According to anisotropic Eliashberg theory in r2SCAN, Ti6SiN4 (#63) has a T_c (anisotropic Eliashberg, r2SCAN) of 4.7 K.
At the anisotropic Eliashberg theory in r2SCAN level, ZrNbGe (I4/mmm) shows a T_c (anisotropic Eliashberg, r2SCAN) of 0.2 K.
According to anisotropic Eliashberg theory in r2SCAN, Pd5BH4 (#166) has a T_c (anisotropic Eliashberg, r2SCAN) of 1.5 K.
At the anisotropic Eliashberg theory in r2SCAN level, Ba4Pt5Cd (C2/m) shows a T_c (anisotropic Eliashberg, r2SCAN) of 0.0 K.